Computed values

crystal & case & theory & remark & local s spin magnetization inside the PAW sphere [electrons] & p-projected spin density integrated over the atomic PAW sphere [electrons] & spin-up minus spin-down d occupation in the atom's PAW sphere [electrons] \\
\hline
a-InGaZnO$_{4}$ & Zn atom (neighbours O at 1.95, 1.97, 2.11 and 2.14 Å; nearest metal Zn at 2.74 Å; 2.6 Å from the defect) at an O vacancy (charge +1; the missing O was bonded to 1 Ga and 2 Zn; nearest metals Zn at 1.8 Å, Zn at 2.6 Å, Ga at 3.5 Å, Zn at 3.6 Å and Zn at 3.6 Å) & HSE06 on r2SCAN geometries & a learned potential made the glass; it may ionize in a larger cell; this form is never the stable one in HSE06 & 0.022 & 0.026 & 0.019 \\